Simulation summary

Li2MgGa (space group F-43m) by r2SCAN, for the best-conducting or the mean polarisation → energy ħω_pl of the lowest plasma resonance (highest-conductivity or mean polarisation) 1.82 eV
Y4BiSe3 (space group Pm-3m) by r2SCAN+rVV10, for the best-conducting or the mean polarisation (remark: above a zero of ε1 at 1.97 eV that is too damped to count) → energy ħω_pl of the lowest plasma resonance (highest-conductivity or mean polarisation) 16.36 eV
Sr7LaPt2 (space group R-3m) by r2SCAN, for the best-conducting or the mean polarisation (remark: above a zero of ε1 at 4.10 eV that is too damped to count) → energy ħω_pl of the lowest plasma resonance (highest-conductivity or mean polarisation) 7.31 eV
Nb2BSe (space group P63/mmc) by r2SCAN, for the best-conducting or the mean polarisation (remark: above a zero of ε1 at 0.82 eV that is too damped to count) → energy ħω_pl of the lowest plasma resonance (highest-conductivity or mean polarisation) 21.21 eV
RuAl6Ge2 (space group P-62m) by r2SCAN, for the best-conducting or the mean polarisation (remark: above a zero of ε1 at 1.24 eV that is too damped to count) → energy ħω_pl of the lowest plasma resonance (highest-conductivity or mean polarisation) 17.54 eV
NaCuMo2N4 (space group R-3m) by r2SCAN+rVV10, for the best-conducting or the mean polarisation (remark: above a zero of ε1 at 1.20 eV that is too damped to count) → energy ħω_pl of the lowest plasma resonance (highest-conductivity or mean polarisation) 13.07 eV
TmMgS2 (space group Fd-3m) by r2SCAN, for the best-conducting or the mean polarisation (remark: above a zero of ε1 at 1.79 eV that is too damped to count) → energy ħω_pl of the lowest plasma resonance (highest-conductivity or mean polarisation) 18.79 eV
CsNdCuTe3 (space group R3m) by r2SCAN, for the best-conducting or the mean polarisation → energy ħω_pl of the lowest plasma resonance (highest-conductivity or mean polarisation) 1.15 eV
Na5Cd12In12 (space group I-43m) by r2SCAN, for the best-conducting or the mean polarisation (remark: above a zero of ε1 at 0.21 eV that is too damped to count) → energy ħω_pl of the lowest plasma resonance (highest-conductivity or mean polarisation) 9.30 eV
NaSc2ZrO2N2 (space group R-3m), wavelength: 633, thickness: 10 by PBEsol, for the best-conducting or the mean polarisation → energy ħω_pl of the lowest plasma resonance (highest-conductivity or mean polarisation) 1.55 eV, interband onset energy (interband ε₂ = 1, best-conducting or average polarisation) 1.68 eV
Nd3ON2 (space group Immm) by r2SCAN, for the best-conducting or the mean polarisation → energy ħω_pl of the lowest plasma resonance (highest-conductivity or mean polarisation) 1.95 eV
BaAg5 (space group P6/mmm) by r2SCAN, for the best-conducting or the mean polarisation → energy ħω_pl of the lowest plasma resonance (highest-conductivity or mean polarisation) 3.37 eV